Simulation summary

Formula & measured & Functional & Result \\
\hline
elpasolite Rb2NaBiF6 & - & HSE & calculated band gap 6.4 eV \\
LBO (lithium triborate) & linear thermal expansion coefficient = 101 10⁻⁶/K (maximum principal value, strongly anisotropic) & r2SCAN, quasi-harmonic to first order & mean linear thermal expansion at 300 K by r2SCAN 7.6 10⁻⁶/K; mean linear thermal expansion from 300 to 1000 K by r2SCAN 10.0 10⁻⁶/K; mean Grüneisen parameter at 300 K by r2SCAN 0.78; thermal pressure coefficient at 300 K by r2SCAN 1.87 MPa/K \\